- Pb3Hg3S2Se4 (space group Cm): SevenNet-l3i5 (machine-learned potential) formation enthalpy -0.31 eV/atom
- Sn4Te5S (space group C2/m): r2SCAN formation enthalpy -0.17 eV/atom